Computed values

ZnS [No. 160], +1.5% biaxial strain in the (0001) plane by DD-r²SCANH → calculated band gap 3.74 eV [measured: ZnS (phase not stated): band gap 3.8 eV (n-type)]
ZrZnAg2 [No. 119] by HSE06 → calculated band gap 0.00 eV
BaMgPtGe2 [No. 119] by WC → calculated band gap 0.00 eV
TiTaGaAl [No. 47] by HISS → calculated band gap 0.00 eV
TiSnS4 [No. 17] by AM05 → calculated band gap 1.51 eV
SrHgO2 [No. 194] by DD-RSH-CAM+SOC → calculated band gap 5.52 eV
Zr2TaNb5O12 [P1] by r²SCAN+rVV10 → calculated band gap 1.19 eV
CuAl2 [No. 10] by LDA → calculated band gap 0.00 eV [measured: CuAl2 (CuAl2 type, I4/mcm): band gap 0 eV (a metal, no gap)]
Ti4Ni4In2SbAs [I-4] by DSH → calculated band gap 0.24 eV
SiC [No. 44] by r2SCAN → calculated band gap 0.84 eV [measured: SiC (phase not stated): band gap 3.0 eV (indirect)]
Zn4SSe3 [No. 215], at 6 GPa by HSE06 → calculated band gap 2.93 eV
WSCl4 [No. 2] by HSE06+D3(BJ) → calculated band gap 2.78 eV
Ge4SSe2Te [No. 160] by r2SCAN → calculated band gap 0.41 eV
Na2ScInI6 [No. 146] by B3PW91 → calculated band gap 3.03 eV
Nb4AuC2S [P-6m2] by OFR2 → calculated band gap 0.00 eV
thortveitite-type Sc2Ge2O7, +0.75% biaxial strain in the (100) plane by DSH+SOC → calculated band gap 7.90 eV